First-principles data

gas-phase abstraction Ta((CH3)3CN)(N(CH3)2)3 + OH → Ta(CH3C(CH2)(CH3)N)(N(CH3)2)3 + H2O by PW6B95-D3(BJ)//ωB97X-D3(BJ) (remark: the same calculation in ωB97M-V missed its lab check on activation energies) => activation enthalpy at 298 K relative to the separated reactants on the doublet surface -18.2 kJ mol⁻¹
(110)-cut slab of alpha-PbO2-type TiO2 (Pbcn) with 4 cationic layers and vacuum on both sides, indexed with a = 4.5 Å, b = 5.5 Å, c = 4.9 Å, coverage of 2 HF per 35 Å² on each surface by r2SCAN+rVV10 (remark: the same calculation in HSE06 missed its lab check; sensitive to the arrangement of H; the k-mesh can miss a band edge) => ionisation potential from the bulk valence band maximum averaged over the two faces 8.09 eV
the gas-phase protolysis MoO2F2 + H2O2 → MoO2(OOH)F + HF by transition-state theory with Eckart tunneling on ωB97M-V//ωB97X-D3(BJ) (remark: this method missed its lab check on rates) => log10 of the fraction of collisions leading to reaction at 100 °C (high-pressure limit) -9.2, log10 of the fraction of collisions leading to reaction at 200 °C (high-pressure limit) -8.4, log10 of the fraction of collisions leading to reaction at 300 °C (high-pressure limit) -7.9, log10 of the fraction of collisions leading to reaction at 400 °C (high-pressure limit) -7.5
clean (01-12) surface of Cr2O3, reaction Cr(CH3COO)* + CH3COOH(g) → Cr(CH3COO)2* + H* (on O) at a top Cr atom (originally bonded to 5 O), 1.32 nm² surface cell by HSE06-D3(BJ)//r2SCAN+rVV10 (remark: not checked against measurements; a state may be metastable) => reaction energy of ligand uptake -2.11 eV
SiH2Cl2* → SiHCl2* + H* on Cl-precovered, Si-terminated NiSi2(111) (8.7 Cl/nm²), surface cell area 1.15 nm² by RPBE//rev-vdW-DF2 (remark: the surface itself rearranges; an adsorbed state may be short-lived) => reverse barrier referenced to the products adsorbed separately 0.98 eV
bare (10-10) surface of AlN, ordered monolayer of the phosphonic acid C12H11O3P (R-PO(OH)2 → RPO3H* + H*, R = biphenyl-4-yl, H* on a surface anion), 1-molecule cell, 3.24 molecules/nm² by rev-vdW-DF2 (remark: this kind of calculation missed its lab check; protons moved, so the layer isn't quite the equation's product) => ML thickness (top atom of uncoated substrate to top atom of film, leaving out H) 9.1 angstrom
amorphous In-Ga-Zn oxide (In:Ga:Zn = 2:3:1), O atom (neighbours Zn at 1.90 Å (which has 4 O), Ga at 2.06 Å (5 O), In at 2.15 Å (6 O), In at 2.33 Å (6 O)), defect-free, quenched sample 6, rearranged to a lower form, 1 eV broadening, energy scale calibrated to ZnO's measured peak by LAK with a full core hole on r2SCAN geometries (remark: such values missed their lab check; a learned potential made the glass) => X-ray absorption onset E_onset at the O K edge (0.25 Mb criterion) 532.04 eV, intensity-weighted mean energy of the O K-edge absorption (528–548 eV) 537.94 eV, O K-edge XAS peak position (1st of 3 peaks) 533.7 eV, O K-edge photoabsorption peak location (no. 2 of 3) 538.1 eV, oxygen K-edge NEXAFS peak position (3rd peak out of 3) 543.2 eV
Ga_As near the HfO2/GaAs(110) interface, 3.1 Å into the GaAs from interface 1, the upper (110) face of GaAs against HfO2, at a site bonded to 4 Ga, Fermi level at the VBM of GaAs, against α-Ga and grey As by r2SCAN (remark: one site in one model; not checked against measurements) => E_f (q = +1) 2.12 eV, E_f (q = 0) 2.08 eV, E_f (q = -1) 2.58 eV, E_f (q = -2) 2.95 eV
RuTi intermetallic in Pm-3m, No. 221, nitrogen in an interstitial position (N_i), N incorporated from NH3 with loss of H2, at its preferred site coordinated to 2 Ru and 4 Ti by r2SCAN (remark: not checked against measurements) => energy of solution ΔE_sol (ZPE not included) 0.78 eV, zero-point-corrected energy of solution ΔE_sol 0.36 eV
c-boron monoarsenide, chromium atom occupying a boron lattice site (CrB), total magnetic moment 2 μB for q = +1 and 3 μB for q = 0 by DD-r2SCAN (remark: may be a broken-symmetry spin state; such values missed their lab check) => full width at half maximum of the emission band at 0 K for electron capture at charge +1 0.12 eV, PL FWHM (0 K, hole capture, initial charge 0) 0.13 eV
amorphous oxide of In and Ga in the atomic ratio 1:5, O atom (bonded to 1 In and 2 Ga; 3.99 Å from the defect) at an O vacancy (charge +2; the missing O was bonded to 1 In and 2 Ga; nearest metals In at 1.9 Å, Ga at 2.0 Å, Ga at 2.6 Å, Ga at 2.7 Å and In at 3.3 Å) by r2SCAN (remark: not checked against measurements; a learned potential made the glass; includes a lasting rearrangement of the glass; without the cell's charged background, about 0.2 eV higher per unit of positive charge; with the core hole its sign may differ) => initial-state oxygen 1s core-electron binding energy minus its mean value in the film without defects -0.24 eV, defect-induced initial-state shift in the O 1s binding energy of the same atom 0.05 eV
aqueous [Y(C10H12N2O8)(H2O)2]⁻ ion, dodecahedral, singlet, ligand bound by 2 amine N and 4 carboxyl O; ligand, in any protonation state: ethylenediaminetetraacetate by B3LYP-D4/C-PCM with no outer waters => O–H bond length of the H with the most positive partial charge 0.971 angstrom, zero-point energy (ZPE) 748.5 kJ mol⁻¹, CN_Y 8
lithium metatantalate in R3c, No. 161, (01-12) cleavage through a layer of interstitial H, LiNbO3 structure type, H coverage 7.12 nm⁻² (2 per primitive cell of the plane), neutral supercell, cut at a 1.03 Å interplanar gap, Li and O terminations by r2SCAN (remark: may depend on the slab's thickness) => unrelaxed cleavage energy at full separation 2.360 J/m2
water-induced Hf–O bond scission in aqueous Hf(OH)3-OHf(OH)3 (a molecular model of HfO2), in water alone, 1 additional explicit solvent water, hydrolytic cleavage by LC-ωPBE-D3(BJ)/SMD//B3LYP-D4 (remark: this method missed its lab check; the metal has fewer neighbors than in many solids, so may react far more easily than its film; the metal may hold too few waters; ωB97M-V's barriers on metals are below measured ones; forms with a further bridge, which can be much lower, were left out) => Gibbs free energy barrier at 25 °C (largest rise from the reactants or any preceding minimum) 46.0 kJ mol⁻¹, log10 of the Eyring rate constant per bond (s⁻¹) in pure water at 25 °C 4.7
clean W(110) surface, N atom (in C12H30MoN4; bonded to 2 C and Mo) of reacted Mo(NtBu)2(NMe2)2 (split into C10H24MoN3 (on W) and C2H6N (on W)), at a coverage of 0.67/nm² by r2SCAN ΔSCF on r2SCAN+rVV10 geometries (remark: its lab check passed, but had no case like this; other products may be lower) => N 1s binding energy (referenced to the Fermi level, calibrated to one measured line) 397.75 eV
amorphous oxide of In and Zn in the atomic ratio 1:1, O atom (of a hydroxyl; neighbours In at 2.13 Å (which has 6 O), In at 2.24 Å (6 O); H at 0.975 Å; 0.98 Å from the defect) at interstitial H (charge +1; as a hydroxyl; nearest metals In at 2.6 Å, In at 2.6 Å, In at 2.8 Å, Zn at 2.9 Å and Zn at 3.1 Å), broadening = 1 eV, energy calibrated to expt. ZnO peak by r2SCAN with a full core hole (remark: such values missed their lab check; a learned potential made the glass) => X-ray absorption onset E_onset at the O K edge (0.25 Mb criterion) 533.05 eV, intensity-weighted mean energy of the O K-edge absorption (528–548 eV) 538.96 eV, position of the only O K-edge absorption peak 537.0 eV